First-principles data

| Formula | Symmetry | Case | Functional | max. long-lived d moment (PM state) [Bohr magnetons] | max. instantaneous d moment [Bohr magnetons] | Quasiparticle mass renormalisation |
|---|---|---|---|---|---|---|
| Al4PtRu3 | R-3m, no. 166 | (11-20) face, 4.2 Å thick | PBEsol+DMFT | 0.286 | 1.451 | 1.289 |